Calculated properties

According to DD-RSH-CAM, Mg on the Sc site (Mg_Sc) in ScPSe3S (P-1) (remark: further charges may be stable) has a (0/-) CTL above the VBM of 0.74 eV and a (0/-) CTL below the CBM of 1.61 eV.

According to r2SCAN+rVV10 with HSE06 band edges, antisite Ga on the Cu sublattice (Ga_Cu) in CuGa2AsTe2 (I-4m2) (remark: further charges may be stable) has a (2+/0) CTL above the VBM of 0.64 eV and a (2+/0) CTL below the CBM of 0.30 eV.